CuMoO₄ (copper(II) molybdate) (space group C2/c) / r2SCAN+U / shear modulus μ 8 GPa / tensile modulus 15 GPa
Y₈SiTe₇Br₂ (space group P-1) / r2SCAN+rVV10 / shear modulus μ 30 GPa / tensile modulus 74 GPa
Mg₃Be₈Al₆Si₂N₁₆ (space group P-3m1) / r²SCAN / shear modulus μ 142 GPa / tensile modulus 341 GPa
MgZn9In2Te12 (space group R3m) / r²SCAN / shear modulus μ 21 GPa / tensile modulus 53 GPa
Zr₂TaSi (space group P4₂/n) / r²SCAN / shear modulus μ 69 GPa / tensile modulus 177 GPa
AlAsO₄ (aluminium arsenate) (space group P-42₁m) / r²SCAN / shear modulus μ 156 GPa / tensile modulus 383 GPa
Be₇HgPo₈ (space group C2) / r²SCAN / shear modulus μ 29 GPa / tensile modulus 74 GPa
Co2IrPt2 (space group R-3m) / r²SCAN / shear modulus μ 112 GPa / tensile modulus 293 GPa
LaAc₂GaN₃ (space group P2₁) / GGA-PBEsol / shear modulus μ 50 GPa / tensile modulus 130 GPa
Rh7Au5Be10 (space group Amm2) / r²SCAN / shear modulus μ 74 GPa / tensile modulus 196 GPa
BaYAgS₃ (space group Cmcm) / r2SCAN+rVV10 / shear modulus μ 31 GPa / tensile modulus 80 GPa
β-molybdenum digermanide / r²SCAN / shear modulus μ 152 GPa / tensile modulus 354 GPa
TaVB₂ (space group Pbcm) / r²SCAN / shear modulus μ 235 GPa / tensile modulus 555 GPa
Ti₄CrC₅ (space group I4/m) / r²SCAN / shear modulus μ 179 GPa / tensile modulus 435 GPa
Zr₂Ru₅Ga₂ (space group Cmcm) / r²SCAN / shear modulus μ 85 GPa / tensile modulus 226 GPa
Na₂Ba₄C₁₂H₇ (space group P-3m1) / r²SCAN / shear modulus μ 55 GPa / tensile modulus 134 GPa